R8 Ge (R-3) (+2.4% biaxial strain in the (0001) plane) was studied in MACE-MPA-0 (machine-learned potential), where its energy relative to the unstrained cell equals 7.070 meV/atom and its mean in-plane stress, positive in tension equals 2.134 GPa.
monoclinic PtIrGeSi (Pm, No. 6) was studied in PBEsol, where its density of states within about 0.2 eV of the Fermi level equals 0.154 states/eV per atom.
Within PET-OMat-S (machine-learned potential), tetragonal ordered Ge0.75Si0.25 (P-4m2, No. 115) (+1.5% shear strain between [100] and [001]) is found to have an energy relative to the unstrained cell of 1.037 meV/atom and a shear stress of 0.926 GPa.
monoclinic Sc5GaN6 (C2/m, No. 12) was studied in PBE, where its lattice constant a equals 13.87 Å, its lattice constant b equals 3.174 Å, its lattice constant c equals 6.314 Å, its density equals 4.642 g/cm³, its mean distance to the nearest neighbour equals 2.226 Å and its β of the conventional cell equals 103.2 °.